- a-InGaZnO$_{4}$ at a low density of 4.75 g/cm³, Zn atom (neighbours O at 1.93, 1.94 and 2.02 Å; H at 1.78 and 1.80 Å; nearest metal Zn at 2.83 Å; 1.78 Å from the defect) at an O vacancy holding two H (charge +1; as two H on metals; the missing O was bonded to 1 In and 3 Zn; nearest metals Zn at 1.8 Å, In at 2.0 Å, Zn at 2.1 Å, Zn at 3.0 Å and Zn at 3.1 Å): HSE06 on r2SCAN geometries (remark: a learned potential made the glass; the structure isn't a minimum in HSE06; this form is never the stable one in HSE06) local s spin magnetization inside the PAW sphere -0.010 electrons, p-electron spin moment of the atom within its PAW sphere 0.001 electrons, d contribution to the atomic spin moment inside the PAW sphere 0.065 electrons